First-principles data

Crystal; Space group; System; Theory; Remark; Result
orthorhombic Cs2MgCoAg2S4; #21; -; DFT-HSE06; -; "density 4.176 g/cm³; mean distance to the nearest neighbour 2.625 Å; lattice constant a 6.134 Å; lattice constant b 14.22 Å; lattice constant c 6.319 Å; mean distance from the Co site to its 4 nearest neighbours 2.375 Å"
tetragonal MgZrN2; #141; -; BEEF-vdW; -; mean electron mass 0.28 m_e
C16H11N3; P-1; at 2 GPa; rVV10; doubtful; mean electron mass 4.54 m_e
monoclinic La6AgAuO12; #12; -; DFT-HSE06; -; computed smallest direct gap 2.652 eV
tetragonal Mn3Au5; #123; -; PET-OMat-S (machine-learned potential); -; "elastic constant C44 58.86 GPa; Poisson's ratio (Hill average) 0.407"
Bi-IV; -; -2.25% biaxial strain in the (010) plane; DFT-PBEsol; -; "longest distance from Bi to its first shell of neighbours 3.625 Å; strain normal to the (010) plane 2.442 %"
MgZn2Te3; Imm2; -; DFT-HSE06; -; computed band gap 2.46 eV
orthorhombic InGa3P2Sb2; #35; -1.5% uniaxial strain along [100]; DFT-r2SCAN; -; volume 25.5 Å³/atom
TaPd7; I4/mmm; -; GFN1-xTB (tight binding); -; volume 15.2 Å³/atom
orthorhombic Hf2TiN; #65; -; DFT-HSE06; -; energy of formation -0.83 eV/atom
orthorhombic V5Ir; #65; +1.5% biaxial strain in the (100) plane; DFT-r2SCAN; -; "lattice constant a 4.227 Å; lattice constant b 12.72 Å; lattice constant c 3.003 Å; density 9.195 g/cm³; mean distance to the nearest neighbour 2.578 Å; shortest distance from V to its first shell of neighbours 2.571 Å"
tetragonal NbF5; #85; at 4.5 GPa; HSE06+D3; -; computed smallest direct gap 7.092 eV